## NaBaFe3O6 [Ia-3]
r2SCAN+U results
G-modulus: 41 GPa
Young's modulus (Y): 106 GPa

## TaWMn3Ge [P63mc]
DFT (r2SCAN) results
G-modulus: 125 GPa
Young's modulus (Y): 313 GPa